Simulation summary

Q: What does r²SCAN-D4//ωB97X-D3(BJ) give for the gas-phase dissociative ionization e⁻ + SiH2(OMe) → SiH(OMe)⁺ + H + 2 e⁻ (remark: not checked against measurements)?
A: The 0 K thermochemical threshold energy is 10.72 eV.

Q: What does ωB97M-V//ωB97X-D3(BJ) give for the gas-phase dissociative electron attachment e⁻ + ZnH(OSiMe3) → ZnH + OSiMe3⁻ (remark: not checked against measurements)?
A: The 0 K thermochemical threshold energy is 1.68 eV.

Q: What does ωB97M-V//ωB97X-D3(BJ) give for the gas-phase dissociative ionization e⁻ + SiCl3(NiPr2) → SiCl2(NiPr2) + Cl⁺ + 2 e⁻ (remark: not checked against measurements)?
A: The 0 K thermochemical threshold energy is 17.84 eV.

Q: What does PBE0-D3(BJ)//ωB97X-D3(BJ) give for the electron-attachment-induced fragmentation of vapor-phase CFBrI₂ into CFBrI⁻ and neutral I (remark: not checked against measurements)?
A: The 0 K thermochemical threshold energy is -0.51 eV.

Q: What does ωB97M-V//ωB97X-D3(BJ) give for the gas-phase dissociative ionization e⁻ + MoFCl2 → MoFCl⁺ + Cl + 2 e⁻ (remark: not checked against measurements)?
A: The 0 K thermochemical threshold energy is 12.80 eV.

Q: What does r²SCAN-D4//ωB97X-D3(BJ) give for Cl⁻ formation from gaseous LaCl₂(NCO) by electron-induced ion-pair dissociation, leaving LaCl(NCO)⁺ (remark: not checked against measurements)?
A: The 0 K thermochemical threshold energy is 7.49 eV.

Q: What does ωB97M-V//ωB97X-D3(BJ) give for the ion-pair process e⁻ + W(CO)₄(PF₃) → [W(CO)₃(PF₃)]⁻ + [CO]⁺ + e⁻ (gas phase) (remark: not checked against measurements)?
A: The 0 K thermochemical threshold energy is 14.02 eV.

Task: estimate the r²SCAN-D4//ωB97X-D3(BJ) result for the gas-phase ion-pair formation e⁻ + GeMe → Ge⁺ + CH3⁻ + e⁻ (remark: not checked against measurements).
Answer: 0 K thermochemical threshold energy 10.58 eV

Task: estimate the PBE0-D3(BJ)//ωB97X-D3(BJ) result for the gas-phase dissociative electron attachment e⁻ + TeO2(OH)2 → TeO(OH)2⁻ + O (remark: not checked against measurements).
Answer: 0 K thermochemical threshold energy 0.84 eV

Q: What does CCSD(T)//ωB97X-D3(BJ) give for the gas-phase dissociative ionization e⁻ + CHI → CI + H⁺ + 2 e⁻ (remark: a ground state's spin is unsure; spin-contaminated)?
A: The 0 K thermochemical threshold energy is 17.01 eV.

Q: What does PBE0-D3(BJ)//ωB97X-D3(BJ) give for the gas-phase dissociative ionization e⁻ + GaCl2(OiPr) → GaCl2 + OiPr⁺ (rearranged) + 2 e⁻ (remark: not checked against measurements)?
A: The 0 K thermochemical threshold energy is 9.18 eV.

Q: What does ωB97M-V//ωB97X-D3(BJ) give for dissociative electron attachment to gas-phase IrOCl yielding Cl⁻ and IrO (remark: not checked against measurements; unsure, as CCSD(T) disagrees; a ground state's spin is unsure)?
A: The 0 K thermochemical threshold energy is 0.41 eV.

Q: What does CCSD(T)//ωB97X-D3(BJ) give for the ionizing electron–molecule collision e + Rh(C₂H₄) → C₂H₄ + Rh⁺ + 2e in the gas phase (remark: not checked against measurements; an atom's spin-orbit lowering may be too small)?
A: The 0 K thermochemical threshold energy is 9.22 eV.

Q: What does r²SCAN-D4//ωB97X-D3(BJ) give for the gas-phase dissociative ionization e⁻ + SnHBr2 → SnHBr + Br⁺ + 2 e⁻ (remark: not checked against measurements)?
A: The 0 K thermochemical threshold energy is 13.97 eV.

Q: What does PBE0-D3(BJ)//ωB97X-D3(BJ) give for the gas-phase ion-pair formation e⁻ + EtOH → CH2CH2OH⁺ (rearranged) + H⁻ + e⁻ (parent molecule: ethanol) (remark: not checked against measurements)?
A: The 0 K thermochemical threshold energy is 9.99 eV.

Task: estimate the PBE0-D3(BJ)//ωB97X-D3(BJ) result for the gas-phase dissociative ionization e⁻ + Pd(allyl)F → PdF + allyl⁺ + 2 e⁻ (remark: not checked against measurements).
Answer: 0 K thermochemical threshold energy 10.89 eV

Q: What does PBE0-D3(BJ)//ωB97X-D3(BJ) give for the gas-phase dissociative ionization e⁻ + MoCl3(PMe3) → MoCl2(PMe3)⁺ + Cl + 2 e⁻ (remark: not checked against measurements; a ground state's spin is unsure)?
A: The 0 K thermochemical threshold energy is 10.40 eV.

Q: What does B2GP-PLYP-D3(BJ)//ωB97X-D3(BJ) give for the electron-attachment-induced fragmentation of vapor-phase RuF₂Cl into RuF₂⁻ and neutral Cl (remark: not checked against measurements)?
A: The 0 K thermochemical threshold energy is 0.38 eV.

Q: What does B2GP-PLYP-D3(BJ)//ωB97X-D3(BJ) give for the gas-phase DEA channel MoO₂Cl(OH) + e⁻ → MoO₂Cl⁻ + OH (remark: not checked against measurements; a ground state's spin is unsure)?
A: The 0 K thermochemical threshold energy is 2.40 eV.

Q: What does B2GP-PLYP-D3(BJ)//ωB97X-D3(BJ) give for electron-impact polar dissociation of SeCl gas to Cl⁻ + Se⁺ (remark: not checked against measurements)?
A: The 0 K thermochemical threshold energy is 8.73 eV.

Q: What does CCSD(T)//ωB97X-D3(BJ) give for the gas-phase DEA channel Ru(NH₂)₂ + e⁻ → Ru(NH₂)⁻ + NH₂ (remark: not checked against measurements; a ground state's spin is unsure)?
A: The 0 K thermochemical threshold energy is 2.32 eV.

Q: What does B2GP-PLYP-D3(BJ)//ωB97X-D3(BJ) give for the gas-phase dissociative electron attachment e⁻ + Rh(allyl)2 → Rh(allyl) + allyl⁻ (remark: not checked against measurements)?
A: The 0 K thermochemical threshold energy is 2.09 eV.

Task: estimate the r²SCAN-D4//ωB97X-D3(BJ) result for the gas-phase dissociative electron attachment e⁻ + triaz → CH3CHNNNCH(CH3)2 + CH3⁻ (parent molecule: the neutral radical of the 1,3-diisopropyltriazenido ligand) (remark: not checked against measurements).
Answer: 0 K thermochemical threshold energy 1.47 eV

Q: What does CCSD(T)//ωB97X-D3(BJ) give for dissociative electron attachment to gas-phase WF₃Cl₂ yielding F⁻ and WF₂Cl₂ (remark: not checked against measurements)?
A: The 0 K thermochemical threshold energy is 1.45 eV.